First-principles data

At the r2SCAN+rVV10 level, V7S12 (space group C2/m) shows a Fermi-level density of states of 0.32 per eV per atom.